First-principles data

Compound & Space group & Method & Result \\
\hline
calcium copper oxide (Ca₃Cu₈O₁₁) & Ama2, orthorhombic & r2SCAN+U+rVV10 & compression modulus 136 GPa \\
AuRuF7 & P212121 & r2SCAN+rVV10 & largest atomic magnetic moment 1.53 μB; μ_0M_s 0.00 T; energy of the lowest non-ferromagnetic order relative to the ferromagnetic state -20 meV per magnetic atom \\
zinc hafnium oxide (Zn₃HfO₅) & Pbcm, orthorhombic & r2SCAN & volume 12.1 Å3/atom \\
SrBPO5 & P31 & HSE06 & net magnetization 0.00 Bohr magnetons per atom \\